Calculated properties

formula  space group  functional  result
BrCl₃HgK₂  R3̄m, no. 166  r2SCAN+rVV10  electron effective mass m_n* (density of states) 0.48 mₑ; 300 K effective density of conduction-band states N_C 8.4e+18 cm^-3; gap to the next-higher conduction band 0.53 eV; m_h 3.9 mₑ; valence band DOS mass 5.6 mₑ; hole effective density of states (Nv) at 300 K 3.3e+20 cm^-3
gillespite II (BaFeO₁₀Si₄)  -  r2SCAN+U  electron effective mass m_n* (density of states) 0.33 mₑ; 300 K effective density of conduction-band states N_C 4.7e+18 cm^-3; energy difference from the first conduction band to the next with the same spin 1.41 eV; separation between the spin-up and spin-down conduction band minima 0.19 eV; valence band DOS mass 19 mₑ; hole effective density of states (Nv) at 300 K 2e+21 cm^-3
Na₂O₄Rb₂Si  Pbca, no. 61  DFT (r2SCAN)  electron effective mass m_n* (density of states) 0.48 mₑ; 300 K effective density of conduction-band states N_C 8.3e+18 cm^-3; gap to the next-higher conduction band 1.00 eV; m_h 25 mₑ; valence band DOS mass 14 mₑ; hole effective density of states (Nv) at 300 K 1.3e+21 cm^-3
potassium lithium yttrium selenide (KLiY₂Se₄)  Cmcm, no. 63  r2SCAN+rVV10  electron effective mass m_n* (density of states) 0.73 mₑ; 300 K effective density of conduction-band states N_C 1.6e+19 cm^-3; gap to the next-higher conduction band 0.00 eV; m_h 0.98 mₑ; valence band DOS mass 1.5 mₑ; hole effective density of states (Nv) at 300 K 4.6e+19 cm^-3
rubidium zinc uranium sulfide (Rb₂ZnU₃S₈)  R3m, no. 160  r2SCAN+rVV10  electron effective mass m_n* (density of states) 4.7 mₑ; 300 K effective density of conduction-band states N_C 2.6e+20 cm^-3; energy difference from the first conduction band to the next with the same spin 0.04 eV; separation between the spin-up and spin-down conduction band minima 0.90 eV; m_h 41 mₑ; valence band DOS mass 14 mₑ
BrCl₂K₃  P3̄m1, no. 164  r2SCAN+rVV10  electron effective mass m_n* (density of states) 0.42 mₑ; 300 K effective density of conduction-band states N_C 6.9e+18 cm^-3; gap to the next-higher conduction band 1.35 eV; m_h 4.4 mₑ; valence band DOS mass 7.3 mₑ; hole effective density of states (Nv) at 300 K 4.9e+20 cm^-3
cadmium scandium tantalum oxide (Cd₂ScTaO₆)  P2₁/c, no. 14  DFT (r2SCAN)  electron effective mass m_n* (density of states) 0.38 mₑ; 300 K effective density of conduction-band states N_C 5.9e+18 cm^-3; gap to the next-higher conduction band 0.80 eV; m_h 5.0 mₑ; valence band DOS mass 6.5 mₑ; hole effective density of states (Nv) at 300 K 4.2e+20 cm^-3
F₈In₂Si  C2/m, no. 12  r2SCAN+rVV10  electron effective mass m_n* (density of states) 1.8 mₑ; 300 K effective density of conduction-band states N_C 6.3e+19 cm^-3; gap to the next-higher conduction band 4.11 eV; m_h 1.9 mₑ; valence band DOS mass 4.9 mₑ; hole effective density of states (Nv) at 300 K 2.7e+20 cm^-3